Computed values

PET-OMat-S (machine-learned potential) predicts that BaSn2Bi2 [P-3m1] has an E_form of -0.29 eV per atom.

GGA-PBE gives ordered Ta0.5Nb0.5C [R-3m] an E_form of -0.64 eV per atom.